Calculated properties

crystal & symmetry & case & theory & remark & CBM effective mass [m_0] & measured \\
\hline
MgSn5O6 & P4mm & +1.5% biaxial strain in the (001) plane, other dimensions held & r2SCAN+rVV10 & - & 0.39 & - \\
Ca2SrP2O8 & R-3m & +2.4% uniaxial strain along [0001] & r2SCAN & - & 1.55 & - \\
ordered In$_{0.75}$Al$_{0.25}$N & Pm & +0.75% (100) biaxial strain & r2SCAN & - & 0.10 & - \\
Hf$_2$O$_8$ScTa & I$\bar{4}$ & - & PBE & - & 1.75 & - \\
Ga2O3 & Pbcn & - & PBEsol & - & 0.20 & Ga2O3 (β, C2/m): electron mass = 0.28 m_e (single crystal, approximate) \\
HfS$_2$Se$_2$Sn & P3m1 & -3% (0001) biaxial strain & PBE+D3(BJ) & - & 0.41 & - \\
Mo$_2$S$_7$SeW$_2$ & Pm & -1.6% (001) biaxial strain & r2SCAN+D3(BJ) & doubtful & 0.69 & - \\
InO$_7$ScSi$_2$ & C2 & - & PBEsol & - & 0.51 & - \\
HgLiNaTe$_2$ & P$\bar{4}$m2 & - & r2SCAN & - & 0.12 & - \\
Mg2ZnSTe2 & P3m1 & - & PBE & - & 0.16 & - \\
OS$_3$Tl$_2$Y$_2$ & Pm & same cell size and shape as K$_2$Y$_2$S$_3$O & PBEsol & - & 0.66 & - \\
Ag$_2$Se$_4$SiZn & P1 & - & WC & - & 0.08 & - \\
Zr3GeO8 & Pmmm & - & PBE & - & 0.35 & - \\
GaInO$_6$Y$_2$ & P$\bar{6}$m2 & - & PBE & - & 0.38 & - \\
Ba$_2$HfO$_6$Zr & Fm$\bar{3}$m & under uniaxial strain of +3% in the [110] direction, other dimensions fixed & PBE & - & 0.50 & - \\
ordered Cd$_{0.5}$Zn$_{0.5}$Se & P3m1 & +0.5% [0001] uniaxial strain & PBE+D3(BJ) & - & 0.07 & - \\
PtRb$_2$S$_2$ & Immm & -1.2% [100] uniaxial strain & r2SCAN & - & 0.72 & - \\
ordered SnS$_{0.5}$Se$_{1.5}$ & P$\bar{3}$m1 & 1 GPa & r2SCAN+D3(BJ) & - & 0.32 & - \\
GeIn$_2$O$_7$Si & Cm & +2.25% shear deformation between [001] and [010] & PBEsol & - & 0.30 & - \\
O$_4$Sn$_3$Zn & P4mm & - & PBE+D3(BJ) & - & 0.49 & - \\
O$_2$Zr & P4$_2$/nmc & - & PBEsol & - & 0.76 & - \\
CaHf$_2$O$_6$Pb & P4/mmm & - & r2SCAN & - & 0.69 & - \\
Lu3CuS3Te2 & P-62m & - & LDA & doubtful & 0.92 & - \\
O$_2$SnZn & R$\bar{3}$m & - & rev-vdW-DF2 & - & 0.15 & - \\